Calculated properties

formula & symmetry & case & theory & remark & result \\
\hline
amorphous InGaO_x (In/Ga = 1/5) & - & Ga atom (neighbours O at 1.84, 1.85, 1.86 and 1.89 Å; nearest metal Ga at 3.28 Å; 3.02 Å from the defect) at interstitial H (charge 0; as unbonded H; nearest metals Ga at 2.2 Å, Ga at 2.9 Å, Ga at 3.0 Å, Ga at 3.1 Å and Ga at 3.1 Å) & r2SCAN & a learned potential made the glass; this method's Ga and In couplings were 30 to 70% too small in two measured radicals; the isotropic part lacks core polarization; this form is never the stable one in HSE06 & isotropic ⁶⁹Ga hyperfine interaction A$_{iso}$ -12.0 MHz; ⁶⁹Ga hyperfine tensor eigenvalue closest to zero -11.4 MHz; intermediate-magnitude ⁶⁹Ga A-tensor principal component -12.2 MHz; ⁶⁹Ga hyperfine coupling A$_{zz}$ (largest-magnitude principal value) -12.2 MHz \\
Σ85 (13 1 0)[001] symmetric tilt grain boundary in bcc Mo & - & - & PBEsol & not checked against measurements; may depend on the cell's size & W$_{sep}$ (work of separation) 5.99 J m-2 \\
3C-SiC & F-43m & O on C's site next to a vacancy of C, 3C polytype, charge +1, spin 1/2, about Cs symmetry, nucleus: Si with 2 C at 2.02 Å and 3 Si at 2.35 to 2.63 Å, 2.63 Å from the atom with the most spin & DD-PBE0 on HSE06 geometries & the isotropic part lacks core polarization & A$_{iso}$(²⁹Si) 79.4 MHz; axial spin-dipolar term b of the ²⁹Si A-tensor (A∥ = a$_{iso}$ + 2b) -8.18 MHz \\
gaseous Ga(allyl) & - & - & PBE0-D3(BJ) & - & shortest Ga-C distance, centre to ligand 2.324 Å; maximum Ga-C distance between the central atom and its ligands 2.351 Å; IAO charge on the central Ga 0.30 e; net Bader charge on the Ga center 0.51 e \\